First-principles data

CuAu₅Mg₄ in P4/mmm, Mg-site Mn (MnMg) (14-fold site), doped with 12.5% manganese by PBEsol+DMFT -> largest lasting moment of a d shell in the paramagnet 3.778 μB, largest instantaneous moment of a d shell 3.867 μB
andalusite (Al₂SiO₅), Al-site Cd (CdAl) (5-fold site), site fraction 1/8 by r²SCAN -> net spin moment of the cell 1 μB, largest spin moment on one atom 0.189 μB
Ga₂Cs₂As₂O, (110)-oriented slab, roughly 8 angstroms thick, using the ordered phase's crystallographic axes by r²SCAN -> calculated band gap 1.64 eV
Cr₃C₂ in Cmcm, Cr-site Co (CoCr) (site 1 of 2), site fraction 1/18 by OFR2 -> density of states within about 0.4 eV of the Fermi level 0.788 states/eV per atom